First-principles data

CdHg4Te5 (I-4), As substituting for Te (next to 4 Hg), 1 in 15; hybrid DFT (HSE06); substitution energy E_sub 1.3 eV
Al1 Fr1 Po2 (C2/c, monoclinic); DFT (PBEsol); static dielectric constant ε0 10
In4AlPAs4 (I-4m2), (100) surface, 4.2 Å film; DFT (r2SCAN); calculated smallest direct gap 1.974 eV
Mg1 O3 Pt1 (R3c, rhombohedral), Zn_Mg center, substituted fraction x = 1/8; DFT (PBEsol); onset of the high-absorption region (α ≥ 10/μm) 1.860 eV; power reflection coefficient at 589 nm 41.33 %; refractive index at a wavelength of 589 nm 4.186; refractive index at a wavelength of 193 nm 1.236; extinction coefficient k at 193 nm 1.077
HfCrRuAl (F-43m), (110) surface, 15.4 Å film; AM05; electron work function 4.0 eV
Cd1 Cu2 Ge1 Se2 Te2 (Fmm2, orthorhombic), As_Te center, substituted fraction x = 1/8; DFT (LDA); substitution energy E_sub 0.5 eV
Ag3 Mn1 S4 (I-42m, tetragonal); SevenNet-0 (machine-learned potential); lowest zone-center optical phonon frequency (negative if imaginary) 46.17 cm^-1
A15 Ta3Au, Ag_Ta center, substituted fraction x = 1/24; PET-OMAD-S (machine-learned potential); substitution energy E_sub 1.1 eV